Computed values

a-InGaZnO (In:Ga:Zn = 4:1:1), O atom (bonded to 1 In, 1 Ga and 1 Zn; 3.85 Å from the defect) at an O vacancy (charge 0; the missing O was bonded to 2 In, 1 Ga and 1 Zn; nearest metals Zn at 1.7 Å, Ga at 2.0 Å, In at 2.4 Å, In at 2.6 Å and Ga at 3.2 Å)
functional: DFT (r2SCAN)
remark: not checked against measurements; a learned potential made the glass; with the core hole its sign may differ
initial-state O 1s binding-energy shift (relative to its element's mean in the defect-free film): -0.34 eV
initial-state O 1s binding-energy shift (relative to the same atom without the defect): -0.16 eV

Ga$_2$O$_3$ with an amorphous structure, O atom (bonded to 3 Ga; 3.58 Å from the defect) at an O vacancy (charge +2; the missing O was bonded to 3 Ga; nearest metals Ga at 2.2 Å, Ga at 2.5 Å, Ga at 2.5 Å, Ga at 3.0 Å and Ga at 3.6 Å)
functional: DFT (r2SCAN)
remark: not checked against measurements; a learned potential made the glass; without the cell's charged background, about 0.2 eV higher per unit of positive charge; with the core hole its sign may differ
initial-state O 1s binding-energy shift (relative to its element's mean in the defect-free film): -0.44 eV
initial-state O 1s binding-energy shift (relative to the same atom without the defect): -0.07 eV

amorphous gallium-zinc oxide (5:1 Ga:Zn), O atom (bonded to 3 Ga; 3.77 Å from the defect) at interstitial H (charge +1; as a hydroxyl; nearest metals Ga at 2.3 Å, Zn at 2.3 Å, Ga at 2.6 Å, Ga at 2.7 Å and Ga at 2.8 Å)
functional: DFT (r2SCAN)
remark: not checked against measurements; a learned potential made the glass; includes a lasting rearrangement of the glass; without the cell's charged background, about 0.2 eV higher per unit of positive charge; with the core hole its sign may differ
initial-state O 1s binding-energy shift (relative to its element's mean in the defect-free film): 0.33 eV
initial-state O 1s binding-energy shift (relative to the same atom without the defect): 0.01 eV

amorphous indium-zinc oxide (2:1 In:Zn), O atom (bonded to 2 In and 2 Zn; 2.95 Å from the defect) at interstitial H (charge -1; as H on metal; nearest metals Zn at 1.6 Å, Zn at 2.4 Å, In at 2.7 Å, In at 3.3 Å and In at 3.4 Å)
functional: DFT (r2SCAN)
remark: not checked against measurements; a learned potential made the glass; usually not the lowest form at this charge; without the cell's charged background, about 0.2 eV higher per unit of positive charge; with the core hole its sign may differ
initial-state O 1s binding-energy shift (relative to its element's mean in the defect-free film): 0.10 eV
initial-state O 1s binding-energy shift (relative to the same atom without the defect): -0.11 eV